Task: estimate the r2SCAN result for V6MnCo (space group Cmmm) (pressure: 2.5 GPa).
Answer: calculated bandgap 0.00 eV

Task: estimate the HSE06 result for MgSrCaFeO6 (space group F-43m).
Answer: net spin moment 0.40 μ_B/atom